| compound | symmetry | case | functional | result | experiment |
|---|---|---|---|---|---|
| LaSbS | #139 | - | r2SCAN+rVV10 | theoretical density 6.16 g/cm^3; energy relative to the most stable decomposition products 11 meV per atom; cohesive energy (E_coh) 5.20 eV atom⁻¹; electronic DOS g(E_F) 0.10 per eV per atom | - |
| BaAlAc3Te3 | #221 | - | r2SCAN+rVV10 | theoretical density 6.60 g/cm^3; energy relative to the most stable decomposition products 24 meV per atom; cohesive energy (E_coh) 4.61 eV atom⁻¹; electronic DOS g(E_F) 0.28 per eV per atom | - |
| AcPdBi2 | #129 | - | r2SCAN meta-GGA | theoretical density 10.54 g/cm^3; energy relative to the most stable decomposition products 19 meV per atom; cohesive energy (E_coh) 3.83 eV atom⁻¹; electronic DOS g(E_F) 0.66 per eV per atom | - |
| gallium antimonate | #14 | - | r2SCAN+rVV10 | theoretical density 6.59 g/cm^3; energy relative to the most stable decomposition products -102 meV per atom; cohesive energy (E_coh) 4.74 eV atom⁻¹ | GaSbO4 (rutile, P42/mnm): density = 6.54 g/cm³ |
| La2Sb | #58 | - | DFT (PBE) | theoretical density 5.62 g/cm^3; energy relative to the most stable decomposition products 299 meV per atom; cohesive energy (E_coh) 4.33 eV atom⁻¹; electronic DOS g(E_F) 1.22 per eV per atom | La2Sb (I4/mmm): density = 6.87 g/cm³ (298 K, X-ray density) |
| Y5Ni2Bi | I4/mcm | - | r2SCAN meta-GGA | theoretical density 6.39 g/cm^3; cohesive energy (E_coh) 4.50 eV atom⁻¹; electronic DOS g(E_F) 0.851 per eV per atom | - |
| boron oxyfluoride | #14 | - | r2SCAN+D4 | theoretical density 2.70 g/cm^3 | - |
| perovskite calcium stannate | - | - | r2SCAN meta-GGA | theoretical density 5.55 g/cm^3; energy relative to the most stable decomposition products -24 meV per atom; cohesive energy (E_coh) 5.27 eV atom⁻¹ | density = 5.572 g/cm³ (perovskite type, X-ray cell volume) |
| ReAlSi | P4/nmm | - | r2SCAN meta-GGA | theoretical density 9.89 g/cm^3; energy relative to the most stable decomposition products -86 meV per atom; cohesive energy (E_coh) 5.79 eV atom⁻¹ | - |
| BeTe | F-43m | - | r2SCAN meta-GGA | theoretical density 5.01 g/cm^3; energy relative to the most stable decomposition products -465 meV per atom; cohesive energy (E_coh) 3.50 eV atom⁻¹ | density = 5.09 g/cm³ (zincblende, calculated (X-ray) density), cohesive energy = 661 kJ/mol (heats of formation) |
| Sr2MgTeO6 | #12 | - | r2SCAN meta-GGA | theoretical density 5.65 g/cm^3; energy relative to the most stable decomposition products -64 meV per atom; cohesive energy (E_coh) 5.01 eV atom⁻¹ | - |
| U2Co3Ge | #194 | - | r2SCAN meta-GGA | theoretical density 13.81 g/cm^3; energy relative to the most stable decomposition products -17 meV per atom; cohesive energy (E_coh) 5.10 eV atom⁻¹; electronic DOS g(E_F) 0.97 per eV per atom | - |
| sodium tetrabromogallate | #19 | - | r2SCAN+rVV10 | theoretical density 3.82 g/cm^3; cohesive energy (E_coh) 2.93 eV atom⁻¹ | - |
| Ni2GaSb2 | #164 | - | r2SCAN meta-GGA | theoretical density 7.02 g/cm^3; cohesive energy (E_coh) 3.65 eV atom⁻¹; electronic DOS g(E_F) 0.41 per eV per atom | - |
| rock-salt barium sulfide | #225 | - | r2SCAN meta-GGA | theoretical density 4.24 g/cm^3; energy relative to the most stable decomposition products -330 meV per atom; cohesive energy (E_coh) 4.92 eV atom⁻¹ | density = 4200 kg/m³ (298 K), cohesive energy = 214.6 kcal/mol, or 4.653 eV per atom (rock salt) |
| SrSn | #63 | - | DFT (PBE) | theoretical density 4.85 g/cm^3; energy relative to the most stable decomposition products -72 meV per atom; cohesive energy (E_coh) 3.07 eV atom⁻¹; electronic DOS g(E_F) 0.47 per eV per atom | density = 5.02 g/cm³ (CrB type, X-ray diffraction) |
| TlPd2Se3 | P-3m1 | - | r2SCAN+rVV10 | theoretical density 8.04 g/cm^3; energy relative to the most stable decomposition products -49 meV per atom; cohesive energy (E_coh) 3.67 eV atom⁻¹; electronic DOS g(E_F) 0.04 per eV per atom | - |
| PrPdP | #194 | - | r2SCAN meta-GGA | theoretical density 7.49 g/cm^3; energy relative to the most stable decomposition products -58 meV per atom; electronic DOS g(E_F) 0.29 per eV per atom | - |
| In4TiGe3O14 | #11 | - | r2SCAN meta-GGA | theoretical density 6.70 g/cm^3; energy relative to the most stable decomposition products 26 meV per atom; cohesive energy (E_coh) 5.01 eV atom⁻¹ | - |
| Ag2CdCl4 | #227 | - | r2SCAN+rVV10 | theoretical density 4.56 g/cm^3; cohesive energy (E_coh) 2.79 eV atom⁻¹ | - |
| K2NiP | #63 | - | r2SCAN meta-GGA | theoretical density 2.53 g/cm^3; cohesive energy (E_coh) 2.72 eV atom⁻¹; electronic DOS g(E_F) 0.608 per eV per atom | - |
| ordered Mg0.5Cd0.5Ag | #225 | - | DFT (PBE) | theoretical density 7.74 g/cm^3; energy relative to the most stable decomposition products -14 meV per atom; cohesive energy (E_coh) 2.00 eV atom⁻¹; electronic DOS g(E_F) 0.28 per eV per atom | - |
| Pb2CuI5 | #156 | - | r2SCAN+rVV10 | theoretical density 6.10 g/cm^3; energy relative to the most stable decomposition products 36 meV per atom; cohesive energy (E_coh) 2.76 eV atom⁻¹ | - |
| hexagonal cobalt(II) oxide | - | - | r2SCAN+U | theoretical density 5.21 g/cm^3; energy relative to the most stable decomposition products -89 meV per atom | CoO (Fm-3m): density = 6.46 g/cm³ |
| Ni4Si8H | #38 | spin polarization neglected | r2SCAN meta-GGA | theoretical density 4.69 g/cm^3; cohesive energy (E_coh) 4.66 eV atom⁻¹; electronic DOS g(E_F) 0.311 per eV per atom | - |
| ThNiGe | #194 | - | r2SCAN meta-GGA | theoretical density 10.05 g/cm^3; energy relative to the most stable decomposition products -57 meV per atom; cohesive energy (E_coh) 5.63 eV atom⁻¹; electronic DOS g(E_F) 0.40 per eV per atom | - |
| SrSnSe2 | #31 | - | r2SCAN meta-GGA | theoretical density 5.10 g/cm^3; energy relative to the most stable decomposition products 38 meV per atom; cohesive energy (E_coh) 3.90 eV atom⁻¹ | - |
| TlPbErO3 | #62 | - | DFT (PBEsol) | theoretical density 9.92 g/cm^3 | - |
| HfTl | P-3m1 | - | r2SCAN meta-GGA | theoretical density 12.75 g/cm^3; cohesive energy (E_coh) 4.13 eV atom⁻¹; electronic DOS g(E_F) 0.56 per eV per atom | - |
| Th4C3O | Pm-3m | - | r2SCAN meta-GGA | theoretical density 10.93 g/cm^3; cohesive energy (E_coh) 7.27 eV atom⁻¹; electronic DOS g(E_F) 0.51 per eV per atom | - |
| Sr2BiF | #123 | - | r2SCAN+rVV10 | theoretical density 5.57 g/cm^3; energy relative to the most stable decomposition products 97 meV per atom; cohesive energy (E_coh) 4.06 eV atom⁻¹ | - |
| LiTa2CS2 | P-3m1 | - | r2SCAN meta-GGA | theoretical density 8.61 g/cm^3; energy relative to the most stable decomposition products 27 meV per atom; cohesive energy (E_coh) 6.34 eV atom⁻¹; electronic DOS g(E_F) 0.20 per eV per atom | - |